Calculated properties

r2SCAN+U run on dysprosium chromate (DyCrO₄) (I4₁22) finished: Curie temperature without 4f moments = 43 K, mean field temperature without 4f moments = 60 K, Curie Weiss temperature without 4f moments = 60 K, magnon bandwidth = 60 meV, spin wave stiffness = 93 meV Å², exchange stiffness = 0.47 pJ/m
r2SCAN meta-GGA run on vanadium manganese silicide V₆MnSi (Pm3̄) finished: Curie temperature = 303 K, mean field temperature = 413 K, Curie Weiss temperature = -440 K, magnon bandwidth = 285 meV
r2SCAN + SOC run on HfCoRhIn intermetallic (F4̄3m) finished: magnetic anisotropy constant = -0.26 MJ/m³, magnetic anisotropy energy = -0.10 meV per magnetic atom
r2SCAN meta-GGA run on ordered Ba₀.₅Sr₀.₅GaSi (P3̄m1) finished: electrons per atom (filled shells, Si 3p) = 3.3, band centre from the Fermi level (filled shells, Si 3p) = -3.05 eV
r2SCAN meta-GGA run on La2Ag4Al5 (Immm) finished: reflectance (450 nm) = 58 %, reflectance (550 nm) = 57 %, reflectance (633 nm) = 56 %, reflectance (650 nm) = 56 %
r2SCAN meta-GGA run on CrRu6Al5 (Cmmm) finished: reflectance (450 nm) = 52 %, reflectance (550 nm) = 56 %, reflectance (633 nm) = 62 %, reflectance (650 nm) = 62 %
r2SCAN+rVV10 run on Cs2HgBr3Cl (Immm) finished: electron mass (along b) = 0.46 m_e, electron mass (along a) = 0.52 m_e, electron mass (along c) = 0.80 m_e
r2SCAN+rVV10 run on C12H12O6P2Pb (C2/c) finished: bulk modulus = 19 GPa